DFT results

compound & space group & case & measured & theory & remark & result \\
\hline
K4Na2Al2As3P & Cm & - & - & PBE & doubtful & hole effective mass (harmonic mean over directions) 2.722 m0 \\
(110) HfO4Zr surface & No. 88 & film thickness 7.2 Å & - & PBE & - & mean nearest-neighbour (NN) spacing 2.023 angstrom; distance between the top and bottom atomic planes of the slab 5.696 angstrom; minimum distance between any two atoms 2.007 angstrom \\
Fe2MnNi & No. 47 & - & - & PBE & doubtful & cell length a 2.502 angstrom; lattice constant b 3.612 angstrom; lattice constant c 4.997 angstrom; density 8.288 g/cm3; mean nearest-neighbour (NN) spacing 2.489 angstrom; minimum distance between any two atoms 2.479 angstrom \\
(11-20) Cd3S3Se2Zn2 surface & No. 160 & film thickness 6.1 Å & - & PBEsol & - & electron affinity χ 4.01 eV \\
CGeSi2 & No. 160 & neutral antisite carbon on the germanium sublattice, 28-atom supercell, +0.5% in-plane biaxial strain, (0001)-oriented in the ordered crystal's frame & - & SCAN & - & electronic density of states near the Fermi level (within about 0.4 eV) 0.138 states/eV per atom \\
Al2Ga3InN6 & No. 156 & aluminum-site magnesium (site 2 of 2), 1-in-6 replacement & - & PBEsol & - & calculated largest energy gap near the Fermi level 1.256 eV; calculated electronic gap between occupied and empty levels 0.000 eV \\
(11-20) GeRh surface & No. 186 & film thickness 3.7 Å & - & LDA & - & electronic density of states near the Fermi level (within about 0.4 eV) 0.617 states/eV per atom \\
Hf2SnS6 & P-3m1 & Br substituting for S (site 3 of 3), 1 in 24 & - & PBE+D3(BJ) & doubtful & calculated largest energy gap near the Fermi level 0.812 eV \\
YScInN3 & I4mm & (110) surface, 9.5 Å film & - & PBE & - & specific surface energy 0.82 J/m2 \\
Ba2OS & R-3m & - & - & HSEsol & - & calculated lowest direct bandgap 3.072 eV \\
(11-20) Al3As2P surface & No. 156 & film thickness 8.0 Å & - & PBE & - & calculated bandgap 1.24 eV \\
(10-10) BaMg2 surface & No. 194 & film thickness 16.8 Å & - & AM05 & - & calculated bandgap 0.00 eV \\
(110) In2LiRu surface & No. 225 & film thickness 11.4 Å & - & PBE & doubtful: it includes the strain energy of another functional's geometry & specific surface energy 0.87 J/m2 \\
MoTe4W & - & isolated sheet & - & LDA & - & electron affinity χ 4.03 eV \\
hexagonal diamond (C) & - & (10-11) facet, film thickness: 4.8 Å, termination: H & bulk C (diamond, Fd-3m): band gap = 5.6 eV (300 K) & PBE & - & calculated bandgap 3.03 eV \\
N3Sc2Y & - & (110)-oriented film, ≈9-Å-thick layer, film plane {100} in the underlying cubic frame & - & r²SCAN+D3(BJ)-ATM & - & ionisation energy 3.24 eV \\
(11-20) CoCu surface & No. 187 & film thickness 5.0 Å & - & PBE & - & WF 4.42 eV \\
RuSiW & No. 157 & neutral missing silicon atom (9-fold site), vs. pure elements, 27 atoms/cell & - & r²SCAN & - & formation enthalpy 2.89 eV \\
BiBr3GaLa2 & No. 123 & - & - & r²SCAN & - & heat of formation -1.21 eV atom⁻¹ \\
LaSc2BiO6 & R3 & neutral Sc vacancy (site 2 of 2), 30-atom cell & - & PBEsol & - & mean radial displacement of the defect's first coordination shell (positive outward) 0.278 angstrom; maximum atomic displacement in the host lattice 0.498 angstrom \\
orthorhombic Sb2Se3 & No. 62 & isolated sheet, 1-layer & - & rev-vdW-DF2 & - & mean nearest-neighbour (NN) spacing 2.729 angstrom; out-of-plane distance between the outermost atoms 6.328 angstrom; cell length a 4.013 angstrom; lattice constant b 9.753 angstrom \\
L12 Au3Pt & - & - & - & PBE & - & bulk modulus B0 162 GPa \\
TiO2(B) & C2/m & (110) surface, 7.2 Å film & TiO2 (rutile, P42/mnm): mean surface energy = 2.2 J/m² (calorimetry) & Buckingham (force field) & - & specific surface energy 1.14 J/m2 \\
CrKS7Sb2 & No. 5 & - & - & PBE & - & highest spin magnetic moment among all atomic sites 2.564 μ_B \\